With r2SCAN+rVV10, we obtain for Co9B2Si4 (I-42m, no. 121) a density of states within about 0.4 eV of the Fermi level of 0.453 states/eV per atom, a spin polarisation near the Fermi level of -17.01 % and a largest spin moment on one atom of 0.864 μB.

Calculations on Ag3Ga2 (R-3, no. 148) with HSE06 (remark: doubtful) yield a density of states within about 0.4 eV of the Fermi level of 0.211 states/eV per atom.

With optB88-vdW, we obtain for the neutral Tc_Cl defect in TcF2Cl2 (Cmmm, no. 65) (30-atom supercell) a density of states within about 0.4 eV of the Fermi level of 0.756 states/eV per atom.

Calculations on NbWGeSi3 (P4mm, no. 99) with AM05 yield a density of states within about 0.4 eV of the Fermi level of 0.256 states/eV per atom.

Calculations on the Hf_Ti defect in ZrTiTa2N4 (Pmm2, no. 25) (1 in every 4 substituted) with HSE06 yield a density of states within about 0.4 eV of the Fermi level of 0.261 states/eV per atom.

With PBEsol, we obtain for the neutral v_Ca defect in Ca2Pd4Ga3Sb (P-4m2, no. 115) (30-atom supercell) a density of states within about 0.4 eV of the Fermi level of 0.459 states/eV per atom.

Calculations on Al2PN (P4/mmm, no. 123) with vdW-DF3-opt2 yield a density of states within about 0.4 eV of the Fermi level of 0.197 states/eV per atom and an energy of mixing from AlN and AlP in the Fm-3m structure of 600.5 meV/atom.

Calculations on Ti3In2Se6 (C2/m, no. 12) with PBEsol yield a density of states within about 0.4 eV of the Fermi level of 0.574 states/eV per atom, a shear modulus (Hill average) of 27.53 GPa, a Young's modulus (Hill average) of 68.68 GPa, a Poisson's ratio (Hill average) of 0.247, a longitudinal speed of sound in a polycrystal of 3.817 km/s and a transverse speed of sound in a polycrystal of 2.212 km/s.

Calculations on ZrRu17 (C2/m, no. 12) (intermediate pair configuration) with optB88-vdW yield a density of states within about 0.4 eV of the Fermi level of 0.906 states/eV per atom.

Calculations on the Cd_Pd defect in PdAuAgIn (I-4m2, no. 119) (x_Cd = 12.5%) with HSE06 yield a density of states within about 0.4 eV of the Fermi level of 0.279 states/eV per atom.

With BEEF-vdW, we obtain for Mo substituting for Nb in CrNbCN (R3m) (1 in 7) a density of states within about 0.4 eV of the Fermi level of 0.356 states/eV per atom, a spin polarisation near the Fermi level of -3.94 %, a net spin moment of the cell of 13.12 μB and a largest spin moment on one atom of 2.235 μB.

With HSE06, we obtain for a neutral Sc-on-Pd antisite (next to 3 In and 6 Sc) in Sc3Pd2In4 (P-6) (27-atom cell) a density of states within about 0.4 eV of the Fermi level of 0.372 states/eV per atom.

With r2SCAN, we obtain for Mo2Ru2CN (Pm, no. 6) a density of states within about 0.4 eV of the Fermi level of 0.577 states/eV per atom.

With r2SCAN, we obtain for P substituting for S (site 2 of 2) in MnCr2GeS6 (R3) (1 in 18) a density of states within about 0.4 eV of the Fermi level of 0.233 states/eV per atom, a spin polarisation near the Fermi level of 48.19 %, a net spin moment of the cell of 31.84 μB and a largest spin moment on one atom of 4.323 μB.

With PBEsol, we obtain for Mn2IrCo2PtGa2 (P-4m2) a density of states within about 0.4 eV of the Fermi level of 0.441 states/eV per atom, a spin polarisation near the Fermi level of 61.74 % and a largest spin moment on one atom of 3.195 μB.

With r2SCAN-L, we obtain for the neutral N_i defect in Y3N2 (R-3m, no. 166) (35-atom supercell) a density of states within about 0.4 eV of the Fermi level of 0.524 states/eV per atom.

Calculations on the Sb_Se defect (next to 3 Hf) in Hf3TiSe6Te2 (P2/m, no. 10) (1 in every 24 substituted) with r2SCAN+D3(BJ) yield a density of states within about 0.4 eV of the Fermi level of 0.297 states/eV per atom.

With vdW-DF3-opt1, we obtain for a neutral Nb interstitial in Y2Nb2C3 (P-1) (35-atom cell) a density of states within about 0.4 eV of the Fermi level of 0.482 states/eV per atom.

With HLE17, we obtain for a neutral Hf-on-As antisite in Hf6CuAs2 (P31m) (27-atom cell) a density of states within about 0.4 eV of the Fermi level of 0.868 states/eV per atom.

With mBEEF, we obtain for Sc8CN3 (R-3m, no. 166) a density of states within about 0.4 eV of the Fermi level of 0.583 states/eV per atom.

With HSE06, we obtain for the Fe_Rh defect in Rh2CuGe (Fm-3m, no. 225) (1 in every 16 substituted) (remark: doubtful) a density of states within about 0.4 eV of the Fermi level of 0.234 states/eV per atom.

With r2SCAN+SOC, we obtain for IrPtGe (F-43m) a density of states within about 0.4 eV of the Fermi level of 0.347 states/eV per atom.

Calculations on Sr3Pd4Sn7 (P-1, no. 2) with BEEF-vdW yield a density of states within about 0.4 eV of the Fermi level of 0.454 states/eV per atom.

With PBEsol, we obtain for LaFeAl4 (Pmma, no. 51) a density of states within about 0.4 eV of the Fermi level of 0.609 states/eV per atom, a shear modulus (Hill average) of 59.70 GPa, a Young's modulus (Hill average) of 146.4 GPa, a Poisson's ratio (Hill average) of 0.226, a longitudinal speed of sound in a polycrystal of 5.998 km/s and a transverse speed of sound in a polycrystal of 3.567 km/s.

Calculations on the neutral La_i defect in LaFeAl11 (P-1, no. 2) (26-atom supercell) with r2SCAN yield a density of states within about 0.4 eV of the Fermi level of 0.481 states/eV per atom.

With TASK, we obtain for TiZrCN (R3m, no. 160) a density of states within about 0.4 eV of the Fermi level of 0.272 states/eV per atom.

With r2SCAN, we obtain for the neutral v_Ir defect in CoIrSi4 (P4/mmm, no. 123) (24-atom supercell) a density of states within about 0.4 eV of the Fermi level of 0.302 states/eV per atom.

Calculations on C14 Laves phase TiCr2 with HSE06 yield a density of states within about 0.4 eV of the Fermi level of 0.433 states/eV per atom.

Calculations on the C_B defect in HfRuCo2B (P2/m, no. 10) (1 in every 6 substituted) with PBEsol (remark: doubtful: the average over energy may be far from the value at the Fermi level itself, and can even change the other way) yield a density of states within about 0.4 eV of the Fermi level of 0.489 states/eV per atom and a spin polarisation near the Fermi level of -27.46 %.

With HSE06, we obtain for Pd4Pt4In (I4/mmm, no. 139) a density of states within about 0.4 eV of the Fermi level of 0.662 states/eV per atom and an energy of mixing from Pt8In and Pd8In in the I4/mmm structure of -27.54 meV/atom.

With r2SCAN+rVV10, we obtain for MnPt2Sn4 (R-3m) a density of states within about 0.4 eV of the Fermi level of 0.314 states/eV per atom, a spin polarisation near the Fermi level of 4.09 % and a largest spin moment on one atom of 4.001 μB.

With HISS, we obtain for the neutral v_Hf defect (site 1 of 3) in Hf5In3 (Cmmm, no. 65) (32-atom supercell) a density of states within about 0.4 eV of the Fermi level of 0.572 states/eV per atom.